Within SevenNet-l3i5 (machine-learned potential), Ba2UMgS6 in Fm-3m is found to have a shear modulus (Hill average) of 23.25 GPa, a Young's modulus (Hill average) of 61.97 GPa, an elastic constant C11 of 111.5 GPa, an elastic constant C12 of 36.98 GPa, an elastic constant C44 of 16.79 GPa and a Poisson's ratio (Hill average) of 0.333. Within rVV10, C22H12S4 in P-1 (remark: doubtful: the cell isn't fully relaxed) is found to have a shear modulus (Hill average) of 5.18 GPa, a Young's modulus (Hill average) of 14.05 GPa and a Poisson's ratio (Hill average) of 0.356. Within PBEsol, CaAl2Bi2 in P6_3/mmc (in the unit cell of CaIn2Bi2) is found to have a shear modulus (Hill average) of 18.61 GPa, a Young's modulus (Hill average) of 44.30 GPa, an elastic constant C11 of 51.86 GPa, an elastic constant C12 of 12.04 GPa, an elastic constant C13 of 10.37 GPa and an elastic constant C33 of 45.89 GPa. Within MACE-MPA-0 (machine-learned potential), Nb2MoRu in P4/mmm is found to have a shear modulus (Hill average) of 93.85 GPa, a Young's modulus (Hill average) of 250.9 GPa, an elastic constant C11 of 436.2 GPa, an elastic constant C12 of 176.6 GPa, an elastic constant C13 of 155.1 GPa and an elastic constant C33 of 457.5 GPa. TiVPd10 in C2/m was studied in PET-OMat-S (machine-learned potential), where its shear modulus (Hill average) equals 67.11 GPa, its Young's modulus (Hill average) equals 177.5 GPa, its Poisson's ratio (Hill average) equals 0.323, its longitudinal speed of sound in a polycrystal equals 4.893 km/s, its transverse speed of sound in a polycrystal equals 2.504 km/s and its elastic Debye temperature equals 338.3 K. Within PET-MAD-S 1.6 (machine-learned potential), Hf2Pt3 in Cmcm is found to have a shear modulus (Hill average) of 58.39 GPa, a Young's modulus (Hill average) of 155.7 GPa, a Poisson's ratio (Hill average) of 0.333, a longitudinal speed of sound in a polycrystal of 3.620 km/s, a transverse speed of sound in a polycrystal of 1.811 km/s and an elastic Debye temperature of 232.6 K. Within PET-OMat-S (machine-learned potential), YPt2B2C in I4/mmm is found to have a shear modulus (Hill average) of 84.03 GPa, a Young's modulus (Hill average) of 221.8 GPa, an elastic constant C11 of 294.4 GPa, an elastic constant C12 of 169.1 GPa, an elastic constant C13 of 139.4 GPa and an elastic constant C33 of 361.4 GPa. ZnAl2GeO6 in R3 was studied in PBEsol, where its shear modulus (Hill average) equals 110.8 GPa, its Young's modulus (Hill average) equals 284.4 GPa, its elastic constant C11 equals 409.1 GPa, its elastic constant C12 equals 165.2 GPa and its elastic constant C13 equals 113.4 GPa. Within PET-OMAD-S (machine-learned potential), Hg2Mg5S4Se3 in R3m is found to have a shear modulus (Hill average) of 13.94 GPa, a Young's modulus (Hill average) of 38.34 GPa, an elastic constant C11 of 71.54 GPa, an elastic constant C12 of 46.12 GPa, an elastic constant C13 of 36.88 GPa and an elastic constant C33 of 79.01 GPa. Within PBEsol, YGa3N4 in Pmm2 is found to have a shear modulus (Hill average) of 57.66 GPa, a Young's modulus (Hill average) of 154.1 GPa, a Poisson's ratio (Hill average) of 0.337, a longitudinal speed of sound in a polycrystal of 6.377 km/s and a transverse speed of sound in a polycrystal of 3.166 km/s. GaAl3SbPAs2 in Imm2 (Imm2-ordered, unlike-pair fraction 100%) was studied in PET-MAD-S 1.6+D3(BJ) (machine-learned potential), where its shear modulus (Hill average) equals 38.52 GPa, its Young's modulus (Hill average) equals 96.79 GPa, its highest zone-centre vibration of the computed cell equals 387.4 cm⁻¹, its energy relative to the Amm2 order equals 11.81 meV/atom, its Poisson's ratio (Hill average) equals 0.256 and its Vickers hardness (empirical estimate) equals 5.817 GPa. Within PET-OMAD-S (machine-learned potential), Be2Sn2P3Sb in C2 (in the unit cell of Be2Sn2P3As) is found to have a shear modulus (Hill average) of 40.42 GPa, a Young's modulus (Hill average) of 104.8 GPa, a Poisson's ratio (Hill average) of 0.296, a longitudinal speed of sound in a polycrystal of 5.354 km/s, a transverse speed of sound in a polycrystal of 2.883 km/s and an elastic Debye temperature of 352.6 K. YAg2Al2 in I4/mmm was studied in PET-MAD-S 1.6 (machine-learned potential), where its shear modulus (Hill average) equals 22.09 GPa, its Young's modulus (Hill average) equals 61.24 GPa, its elastic constant C11 equals 95.06 GPa, its elastic constant C12 equals 86.67 GPa, its elastic constant C13 equals 82.37 GPa and its elastic constant C33 equals 115.5 GPa. FeCo4Ni4 in I4/mmm was studied in EAM (force field), where its shear modulus (Hill average) equals 68.54 GPa, its Young's modulus (Hill average) equals 181.6 GPa, its elastic constant C11 equals 297.0 GPa, its elastic constant C12 equals 70.91 GPa, its elastic constant C13 equals 149.8 GPa and its elastic constant C33 equals 216.7 GPa. Zr2NbSb in Ama2 was studied in PET-OMAD-S (machine-learned potential), where its shear modulus (Hill average) equals 49.19 GPa, its Young's modulus (Hill average) equals 129.4 GPa, its Poisson's ratio (Hill average) equals 0.316, its longitudinal speed of sound in a polycrystal equals 4.717 km/s, its transverse speed of sound in a polycrystal equals 2.447 km/s and its elastic Debye temperature equals 300.1 K. Within MACE-MPA-0 (machine-learned potential), Pb2Al2O5 in Immm is found to have a shear modulus (Hill average) of 8.83 GPa, a Young's modulus (Hill average) of 24.40 GPa, a Poisson's ratio (Hill average) of 0.382, a longitudinal speed of sound in a polycrystal of 3.133 km/s, a transverse speed of sound in a polycrystal of 1.369 km/s and an elastic Debye temperature of 165.6 K.